First-principles data

r²SCAN+U gives Co₂F₅ (Cc, No. 9) a Bader partial charge averaged over Co sites of 1.78 e and a Bader partial charge averaged over F sites of -0.71 e.
r²SCAN+rVV10 gives CF₄ (C2/c, No. 15) a pressure derivative of the band gap of 253 meV/GPa, a calculated change in band gap per unit volumetric strain of -2.51 eV, a calculated direct-gap volume deformation potential aV of -2.63 eV and a bulk modulus −V(∂P/∂V) of 9.9 GPa.